DFT results

Calculations on oxygen vacancy (V_O) in amorphous indium tungsten zinc oxide with In:W:Zn = 3:1:2 (Fermi level at the conduction band minimum, against ½O2) with DD-PBE0 (remark: a learned potential made the glass; not checked against measurements; single trapped electrons weren't searched, and may be lower in hybrids; some of its traps are shallow in r2SCAN, and may ionise in a larger cell; at some sites another trap is over 1 eV lower) yield a SD of E_form over sites (charge state 0) of 0.46 eV.